Within PET-MAD-S 1.6 (machine-learned potential), ZrTa3Si4 (Pm) is found to have a ΔEf of -0.60 eV per atom.

Within PBE+U, VNiO3F2 (Cmcm) is found to have a ΔEf of -1.99 eV per atom.

ordered Ta0.25Nb0.75C (R-3m) was studied in r²SCAN+SOC (remark: doubtful: it includes the strain energy of another functional's geometry), where its ΔEf equals -0.71 eV per atom.

CoBa3Si2O8 (P-3m1) was studied in PBE+U, where its ΔEf equals -3.08 eV per atom.

Within RPBE+D3, Mg2GeSiO6 (Cc) (remark: doubtful: it includes the strain energy of another functional's geometry) is found to have a ΔEf of -2.39 eV per atom.

Within MACE-MPA-0 (machine-learned potential), GaKOSe (Pmm2) is found to have a ΔEf of -1.26 eV per atom.

AlIn3P2As2 (Pmm2) was studied in r²SCAN, where its ΔEf equals -0.44 eV per atom.

ordered Sn0.5Ge0.25Si0.25 (P3m1) was studied in WC, where its ΔEf equals 0.09 eV per atom.

MoCrSnSe6 (P3m1) was studied in rev-vdW-DF2, where its ΔEf equals -0.33 eV per atom.

Within GGA-PBE, Ca3Co2Zn2P4 (P-3m1) is found to have a ΔEf of -0.72 eV per atom.

ordered Ga0.5Sc0.5N (C2/m) was studied in GGA-PBEsol, where its ΔEf equals -1.11 eV per atom.

Within GGA-PBE, ZrTiSi2 (Pmmm) is found to have a ΔEf of -0.51 eV per atom.

SnCdBaH2 (P3m1) was studied in MACE-MPA-0 (machine-learned potential), where its ΔEf equals -0.40 eV per atom.

Within LDA, ScCu2 (I4/mmm) (remark: doubtful: it includes the strain energy of another functional's geometry) is found to have a ΔEf of -0.27 eV per atom.

Hf3CN2 (Cmcm) was studied in r²SCAN, where its ΔEf equals -1.70 eV per atom.

LaLi3 (P4/mmm) was studied in r²SCAN, where its ΔEf equals 0.28 eV per atom.

YScInN3 (Imm2) was studied in PET-OMAD-S (machine-learned potential), where its ΔEf equals -1.23 eV per atom.

Within AM05, SnAuAg2 (Fm-3m) is found to have a ΔEf of -0.01 eV per atom.

Ni2MnFe (F-43m) was studied in GGA-PBEsol (remark: not the ground state), where its ΔEf equals 0.10 eV per atom.

Within PET-OMAD-S+D3(BJ) (machine-learned potential), Ga4Se3S (P3m1) is found to have a ΔEf of -0.56 eV per atom.

Within SevenNet-0+D3(BJ) (machine-learned potential), ZnTaSbO6 (F-43m) is found to have a ΔEf of -1.70 eV per atom.

Al2Ga4N3P3 (P3m1) was studied in GGA-PBEsol, where its ΔEf equals -0.39 eV per atom.

Within PBE+D3(BJ), SnCdO2 (P4/nmm) is found to have a ΔEf of -1.05 eV per atom.

Mg3Sb2 (P-3m1) was studied in BLYP+D3(BJ), where its ΔEf equals -0.44 eV per atom. In experiments on it, the formation enthalpy is -71.7 kcal/mol, or -0.622 eV/atom (298 K).

NaS (F-43m) was studied in LDA (remark: doubtful: it includes the strain energy of another functional's geometry), where its ΔEf equals -0.09 eV per atom. Experimentally, Na2S2 (P-62m) has a formation enthalpy of -397 kJ/mol (298 K).

Within GGA-PBE, niobia (Nb2O5) (I4/mmm) (remark: doubtful: it includes the strain energy of another functional's geometry) is found to have a ΔEf of -2.60 eV per atom. Measurements on Nb2O5 (high-temperature form, P2/m) find a formation enthalpy of -454 kcal/mol (298 K).

NbZnLi2O4 (P-6m2) was studied in r²SCAN (remark: doubtful: it includes the strain energy of another functional's geometry), where its ΔEf equals -2.24 eV per atom.

InYSc2N4 (Pmm2) was studied in GGA-PBE, where its ΔEf equals -1.27 eV per atom.

Within r²SCAN, ordered Zr0.5Hf0.5Si (Pmmm) is found to have a ΔEf of -0.50 eV per atom.

Be12V (I4/mmm) was studied in r²SCAN+rVV10 (remark: doubtful: it includes the strain energy of another functional's geometry), where its ΔEf equals -0.11 eV per atom.

Within GGA-PBE, Ni2Au (Immm) (remark: doubtful: it includes the strain energy of another functional's geometry) is found to have a ΔEf of 0.15 eV per atom.

VNCl (Cmmm) was studied in GGA-PBE, where its ΔEf equals -0.59 eV per atom.